Simulation summary

Formula & Space group & Functional & Remark & Result \\
\hline
Sn4PbSeTe4 & R3m & mTASK & - & hole eff. mass (directional harmonic avg.) 0.165 m_e \\
Rb2ZrCl4Br2 & I4/m & TASK & doubtful & hole eff. mass (directional harmonic avg.) 2.760 m_e \\
FeAsF$_6$ & R$\bar{3}$, No. 148 & r²SCAN+rVV10 & not the ground state & hole eff. mass (directional harmonic avg.) 1.092 m_e; largest atomic spin magnetic moment 4.151 Bohr magnetons \\
GaB$_4$As$_3$PSb & P1, No. 1 & PBEsol & - & hole eff. mass (directional harmonic avg.) 0.228 m_e; VRH shear modulus G 97.46 GPa; Young's modulus (Voigt–Reuss–Hill average) 229.8 GPa; maximum zone-centre phonon frequency ω$_{max}$ of the modelled cell 698.4 cm^-1; ΔE$_{mix}$ vs. I$\bar{4}$ GaB$_4$P$_4$Sb and I$\bar{4}$ GaB$_4$As$_4$Sb 1.466 meV atom⁻¹; Hill-averaged Poisson ratio 0.179 \\
AuScS$_2$ & R3m, No. 160 & vdW-DF3-opt1 & - & hole eff. mass (directional harmonic avg.) 0.386 m_e; energy relative to the R$\bar{3}$m phase 89.99 meV atom⁻¹ \\
AlLaSb$_2$S$_6$ & R3m, No. 160 & rVV10 & - & hole eff. mass (directional harmonic avg.) 0.988 m_e \\
ordered BaS$_{0.2}$Se$_{0.8}$ & Immm, No. 71 & PBEsol+D3(BJ) & - & hole eff. mass (directional harmonic avg.) 0.466 m_e \\
TiAg$_3$KSe$_4$ & P$\bar{4}$3m, No. 215 & PBEsol & - & hole eff. mass (directional harmonic avg.) 0.591 m_e; second-order elastic constant C$_{11}$ 52.80 GPa; second-order elastic constant C$_{12}$ 27.49 GPa; second-order elastic constant C$_{44}$ -0.06 GPa; VRH shear modulus G 2.97 GPa \\
Li3SO4F & P-43m & r2SCAN & doubtful & hole eff. mass (directional harmonic avg.) 5.449 m_e \\
Ca$_2$SCl$_2$ & R$\bar{3}$m, No. 166 & r²SCAN+D3(BJ) & doubtful & hole eff. mass (directional harmonic avg.) 1.019 m_e \\
ordered MgSiP$_{1.5}$Sb$_{0.5}$ & C2, No. 5 & PBEsol+D3 & - & hole eff. mass (directional harmonic avg.) 0.285 m_e \\
TlCaSbBr$_2$Cl$_4$ & C2, No. 5 & PBEsol & - & hole eff. mass (directional harmonic avg.) 1.573 m_e; VRH shear modulus G 5.28 GPa; Young's modulus (Voigt–Reuss–Hill average) 14.26 GPa; maximum zone-centre phonon frequency ω$_{max}$ of the modelled cell 236.9 cm^-1; ΔE$_{mix}$ vs. P312 CaTlSbCl$_6$ and P312 CaTlSbBr$_6$ -0.106 meV atom⁻¹; Hill-averaged Poisson ratio 0.351 \\
RbCsAg$_{3}$AuSb$_{2}$ & Cm, monoclinic & PBEsol & - & hole eff. mass (directional harmonic avg.) 0.260 m_e; VRH shear modulus G 6.48 GPa; Young's modulus (Voigt–Reuss–Hill average) 17.94 GPa; Hill-averaged Poisson ratio 0.385; longitudinal wave speed c$_L$ in a polycrystal 2.491 km/s \\
Sc2SeS2 & Pm & PBEsol & - & hole eff. mass (directional harmonic avg.) 0.359 m_e; VRH shear modulus G 26.43 GPa; Young's modulus (Voigt–Reuss–Hill average) 66.40 GPa; maximum zone-centre phonon frequency ω$_{max}$ of the modelled cell 363.1 cm^-1; ΔE$_{mix}$ vs. P21/m Sc$_2$Se$_3$ and P21/m Sc$_2$S$_3$ 3.463 meV atom⁻¹; Hill-averaged Poisson ratio 0.256 \\
HgSr$_2$F$_6$ & Immm, No. 71 & PBEsol & doubtful & hole eff. mass (directional harmonic avg.) 3.319 m_e \\
ordered MgS$_{0.8}$Te$_{0.2}$ & I$\bar{4}$m2, No. 119 & TM & - & hole eff. mass (directional harmonic avg.) 0.642 m_e \\